Calculated properties

| Formula | Space group | Case | Theory | Conduction-band deformation potential [eV] |
|---|---|---|---|---|
| orthorhombic ordered Hg0.5Zn0.5Se | #33 | temperature: 900, bands: hse06, carriers: electrons, doping: 19 | strained cells' levels (r2SCAN, without spin-orbit coupling) | 5.2 |
| RaCu2SnTe4 | P3121 | temperature: 600, bands: hse06, carriers: electrons, doping: 19 | strained cells' levels (r2SCAN, without spin-orbit coupling) | 2.3 |
| monoclinic Pt3SnO8 | #14 | temperature: 900, bands: hse06, carriers: electrons, doping: 19 | strained cells' levels (r2SCAN, without spin-orbit coupling) | 6.9 |
| cubic NaCu3TiSe4 | #215 | temperature: 900, bands: hse06, carriers: electrons, doping: 19 | strained cells' levels (r2SCAN, without spin-orbit coupling) | 2.1 |
| monoclinic K2GaAlSn4 | #4 | temperature: 900, bands: hse06, carriers: electrons, doping: 19 | strained cells' levels (r2SCAN, without spin-orbit coupling) | 1.8 |
| monoclinic Zn2Ni3O8 | #12 | - | strained cells' levels (r2SCAN, without spin-orbit coupling) | 3.0 |
| Ag2In2Te3Se | C2 | - | strained cells' levels (r2SCAN, without spin-orbit coupling) | 4.9 |
| MoTeSe | P-3m1 | temperature: 900, bands: hse06, carriers: electrons, doping: 19 | strained cells' levels (r2SCAN, without spin-orbit coupling) | 1.6 |
| ZnGaON | Pmc21 | - | strained cells' levels (r2SCAN, without spin-orbit coupling) | 4.6 |
| rhombohedral AgScTe2 | #160 | temperature: 900, bands: hse06, carriers: electrons, doping: 19 | strained cells' levels (r2SCAN, without spin-orbit coupling) | 1.5 |
| CdAsP | I212121 | temperature: 600, bands: hse06, carriers: electrons, doping: 19 | strained cells' levels (r2SCAN, without spin-orbit coupling) | 4.0 |
| monoclinic CuGe2P3 | #9 | temperature: 600, bands: hse06, carriers: electrons, doping: 19 | strained cells' levels (r2SCAN, without spin-orbit coupling) | 3.2 |
| TlGaTe2 | I4/mcm | temperature: 600, bands: hse06, carriers: electrons, doping: 19 | strained cells' levels (r2SCAN, without spin-orbit coupling) | 3.1 |
| Ag2CdGeTe4 | I-4 | temperature: 300, bands: hse06, carriers: electrons, doping: 19 | strained cells' levels (r2SCAN, without spin-orbit coupling) | 4.9 |
| OsW2Te4 | P1 | - | strained cells' levels (r2SCAN, without spin-orbit coupling) | 0.7 |
| trigonal BiInSnGeTe6 | #147 | temperature: 900, bands: hse06, carriers: electrons, doping: 19 | strained cells' levels (r2SCAN, without spin-orbit coupling) | 1.2 |
| Cu2CdSiTeS3 | Cm | - | strained cells' levels (r2SCAN, without spin-orbit coupling) | 5.0 |
| CuMgInTe3 | Cm | - | strained cells' levels (r2SCAN, without spin-orbit coupling) | 4.4 |
| Sr3SnI2 | Fddd | - | strained cells' levels (r2SCAN, without spin-orbit coupling) | 3.1 |
| tetragonal HgZnGeTe4 | #82 | temperature: 600, bands: hse06, carriers: electrons, doping: 19 | strained cells' levels (r2SCAN, without spin-orbit coupling) | 1.2 |
| tetragonal Ag2MgGeTe4 | #121 | temperature: 600, bands: hse06, carriers: electrons, doping: 19 | strained cells' levels (r2SCAN, without spin-orbit coupling) | 3.7 |
| orthorhombic Bi2Se2S | #62 | - | strained cells' levels (r2SCAN, without spin-orbit coupling) | 2.0 |
| rhombohedral GeTe | - | temperature: 300, bands: hse06, carriers: electrons, doping: 19 | strained cells' levels (r2SCAN, without spin-orbit coupling) | 2.5 |
| rhombohedral Be3N2 | #160 | temperature: 300, bands: hse06, carriers: electrons, doping: 19 | strained cells' levels (r2SCAN, without spin-orbit coupling) | 2.0 |
| tetragonal CuGaGeTe4 | #82 | temperature: 600, bands: hse06, carriers: electrons, doping: 19 | strained cells' levels (r2SCAN, without spin-orbit coupling) | 0.9 |
| Ag2ZnGeTe4 | I-4 | temperature: 300, bands: hse06, carriers: electrons, doping: 19 | strained cells' levels (r2SCAN, without spin-orbit coupling) | 4.4 |
| Ra2YBiO6 | Fm-3m | temperature: 900, bands: hse06, carriers: electrons, doping: 19 | strained cells' levels (r2SCAN, without spin-orbit coupling) | 6.0 |
| rhombohedral TlScSe2 | #166 | temperature: 300, bands: hse06, carriers: electrons, doping: 19 | strained cells' levels (r2SCAN, without spin-orbit coupling) | 1.6 |
| orthorhombic Ba2ThTe4 | #55 | temperature: 900, bands: hse06, carriers: electrons, doping: 19 | strained cells' levels (r2SCAN, without spin-orbit coupling) | 2.6 |
| RbInAs4 | C2 | temperature: 600, bands: hse06, carriers: electrons, doping: 19 | strained cells' levels (r2SCAN, without spin-orbit coupling) | 2.0 |
| Na2InAlGe4 | Cc | temperature: 900, bands: hse06, carriers: electrons, doping: 19 | strained cells' levels (r2SCAN, without spin-orbit coupling) | 1.1 |
| orthorhombic NaAgSb2 | #33 | temperature: 900, bands: hse06, carriers: electrons, doping: 19 | strained cells' levels (r2SCAN, without spin-orbit coupling) | 1.8 |